Formula; Symmetry; System; Method; Remark; net magnetization [μB/atom]
tetragonal CoNi4; I4/m; -; HISS; doubtful: the cells may be in different spin or electronic states, so their differences needn't come from the stated change; 0.98
IrCo2Al; -; thin film exposing the (110) face, thickness of about 7 Å, with substitution of the outermost Al by Cu; HSE; -; 1.15
SrCrF6; R-3m; (11-20) surface, 10.7 Å film; MS0; -; 0.25
monoclinic Ba2CaFeSe6; C2/m; -; r²SCAN; -; 0.40